Simulation summary

According to DFT (PBEsol), Ba3Sr3Mg3Zn2HgN3 (Pmmm) has a longitudinal wave speed c$_{L}$ in a polycrystal of 3.920 km/s, a polycrystalline transverse sound velocity of 2.252 km/s and a Debye temperature derived from elastic moduli of 254.4 K.

At the r2SCAN meta-GGA level, the (001) Al$_{6}$Fe$_{5}$ surface (No. 71) (5.9 Å thin film) shows a net spin moment of 0.99 μB/atom.

According to r2SCAN meta-GGA, a ruthenium atom occupying a copper lattice site ($\mathrm{Ru_{Cu}}$) in L12 Cu$_{3}$Au (No. 221) (substituted fraction x = 1/24) has a DOS within ~0.4 eV of E$_{F}$ of 0.346 states/eV per atom.

At the HSE12 level, a bismuth atom occupying an antimony lattice site ($\mathrm{Bi_{Sb}}$) (site 2 of 4) in Ga$_{2}$In$_{3}$PSb$_{4}$ (No. 160) (substituted fraction x = 1/16) shows a DOS within ~0.4 eV of E$_{F}$ of 0.048 states/eV per atom.

According to DFT-LDA, a neutral tellurium vacancy ($\mathrm{V_{Te}}$) (site 1 of 3) in a sheet of Sb$_{4}$Se$_{3}$Te$_{3}$ (periodic cell with 20 atoms) (remark: doubtful) has an electron affinity χ of 4.89 eV.

At the MACE-MPA-0 (machine-learned potential) level, the (110) Al$_{2}$CuPd surface (No. 225) (8.5 Å thin film) shows a surface energy σ of 1.03 J/m².

At the BEEF-vdW level, Ti substituting for Y (3-fold site) in Y5Ir2Pb (Fmmm) (1 in 20) shows a DOS within ~0.4 eV of E$_{F}$ of 0.991 states/eV per atom.

At the HSE06 hybrid DFT level, a silicon atom occupying a gallium lattice site ($\mathrm{Si_{Ga}}$) in Al$_{2}$GaC (No. 194) (x_Si = 12.5%) shows a DOS within ~0.4 eV of E$_{F}$ of 0.155 states/eV per atom.

At the r2SCAN meta-GGA level, the (110) SnBeSb$_{2}$ surface (No. 122) (6.4 Å thin film) shows a workfunction of 4.87 eV.

At the HSE06 hybrid DFT level, a (010)-oriented slab of V$_{2}$Ti$_{3}$C$_{5}$ (approx. thickness 8 Å, Ta instead of the outermost Ti) shows a DOS within ~0.2 eV of E$_{F}$ of 0.307 states/eV per atom.

At the r2SCAN meta-GGA level, a germanium atom occupying a bismuth lattice site ($\mathrm{Ge_{Bi}}$) in BiLaO$_{2}$Te (No. 107) (substituted fraction x = 1/5) shows an a of 4.090 Å, a cell parameter along the c axis of 13.06 Å, an average distance from the dopant site to its 4 nearest neighbors of 2.466 Å and an atomic volume change ΔΩ/Ω$_{0}$ of 2.463 %.

According to TASK, a free-standing 2D crystal of NiS$_{6}$F$_{2}$ (No. 12) (2 ML) (remark: not the ground state) has a net spin moment of 0.22 μB/atom.

At the HSE12 level, the (100) triuranium octaoxide surface (No. 65) (10.4 Å thin film) shows a maximum site-projected spin moment of 0.847 μB.

According to r2SCAN meta-GGA, the (11-20) surface of La2Pt3NiIn2 (P3m1) (9.1 Å film) has a surface energy σ of 1.13 J/m².

According to DFT-LDA, a neutral oxygen vacancy ($\mathrm{Vac_{O}}$) (2-fold site) in magnesium pyrovanadate (No. 12) (33-atom supercell, referenced to the pure elements) (remark: doubtful: it includes the strain energy of another functional's geometry) has a ΔE$_{f}$ of 4.36 eV.

According to DFT-LDA, the (100) NiPd$_{2}$ surface (No. 12) (9.8 Å thin film) (remark: doubtful: it includes the strain energy of another functional's geometry) has a surface energy σ of 2.26 J/m².

According to r2SCAN meta-GGA, a neutral iron-on-germanium antisite defect ($\mathrm{Fe_{Ge}}$) in FeMn$_{4}$Ge$_{3}$ (No. 162) (periodic cell with 32 atoms) has an average outward displacement of the defect's nearest neighbors of -0.029 Å and a largest atomic shift in the host crystal of 0.183 Å.

According to vdW-DF, ZrPdSn (P63/mmc) has a DOS within ~0.2 eV of E$_{F}$ of 0.697 states/eV per atom.

According to DFT (PBEsol), a neutral hydrogen interstitial defect ($\mathrm{H_{i}}$) in Sn$_{2}$Zn$_{2}$NaK$_{3}$ (No. 6) (periodic cell with 32 atoms) (remark: doubtful) has a cell spin magnetic moment of 0.252 μB and a maximum site-projected spin moment of 0.013 μB.

According to SevenNet-l3i5 (machine-learned potential), cesium dibromoiodide (No. 166) has a volume of 43.3 Å3/atom.

At the DFT (PBEsol) level, GaAl$_{3}$La$_{4}$ (No. 12) shows a volume of 25.1 Å3/atom.

At the HSE06 hybrid DFT level, ZrHfAs$_{2}$S$_{2}$ (No. 5) shows a DOS within ~0.4 eV of E$_{F}$ of 0.126 states/eV per atom.

At the r2SCAN+D3(BJ) level, a bismuth atom occupying a selenium lattice site ($\mathrm{Bi_{Se}}$) (site 2 of 3) in In$_{4}$Se$_{3}$S (No. 187) (substituted fraction x = 1/18) shows an a of 3.988 Å, a cell parameter along the c axis of 33.86 Å, an average distance from the dopant site to its 3 nearest neighbors of 2.896 Å and an atomic volume change ΔΩ/Ω$_{0}$ of 1.054 %.

According to r2SCAN+SOC, neutral interstitial titanium ($\mathrm{Ti_{i}}$) in WNb$_{2}$TiC$_{2}$ (No. 6) (periodic cell with 24 atoms) has a DOS within ~0.4 eV of E$_{F}$ of 0.449 states/eV per atom.

According to HSEsol, AgAu$_{6}$ (No. 123) has a DOS within ~0.4 eV of E$_{F}$ of 0.205 states/eV per atom.

At the r2SCAN meta-GGA level, a nitrogen atom occupying a phosphorus lattice site ($\mathrm{N_{P}}$) in Ga$_{4}$PAs$_{3}$ (No. 115) (substituted fraction x = 1/4) shows a substitution energy of 1.41 eV.

At the HSE06 hybrid DFT level, a lithium atom occupying a silicon lattice site ($\mathrm{Li_{Si}}$) in Ni$_{2}$HfSi$_{2}$ (No. 139) (x_Li = 25%) shows a DOS within ~0.4 eV of E$_{F}$ of 0.458 states/eV per atom.

According to LAK, Cs substituting for Ba (6-fold site) in Ba3SeO6 (R-3) (1 in 9) (remark: doubtful: it includes the strain energy of another functional's geometry) has a substitution energy of 4.93 eV.

At the HSE06 hybrid DFT level, the (11-20) surface of BaRhO6I (P312) (10.5 Å film) shows a theoretical E$_{g}$ of 2.37 eV.

At the r2SCAN+SOC level, neutral interstitial gallium ($\mathrm{Ga_{i}}$) in Ga$_{6}$NAs$_{4}$Sb (No. 8) (periodic cell with 36 atoms) shows a DOS within ~0.4 eV of E$_{F}$ of 0.131 states/eV per atom.

According to r2SCAN meta-GGA, a neutral sulfur-on-platinum antisite defect ($\mathrm{S_{Pt}}$) (site 3 of 5) in Pt$_{5}$S$_{5}$Se$_{3}$Te$_{2}$ (No. 156) (periodic cell with 45 atoms) has a DOS within ~0.4 eV of E$_{F}$ of 0.257 states/eV per atom.

According to r2SCAN+rVV10, the (100) NiRhMg$_{4}$ surface (No. 97) (9.3 Å thin film) has a surface energy σ of 1.60 J/m².